gaseous VF, name: vanadium monofluoride by PBE0-D3(BJ)//ωB97X-D3(BJ) (remark: not checked against measurements) -> vertical ionization energy 7.56 eV, adiabatic ionization energy 7.49 eV, vertical EA 0.74 eV, EA_ad 0.75 eV, anion VDE 0.79 eV
H₂O₂ + GeH₂(GeH₃)₂ → H₂O + GeH(OH)(GeH₃)₂ (in water), non-ionized species at 1 mol·L⁻¹ in pure water, solvent not modeled explicitly by ωB97M-V/C-PCM//B3LYP-D4 (remark: checked against only a few measurements) -> reaction free energy at 25 °C -342.4 kJ/mol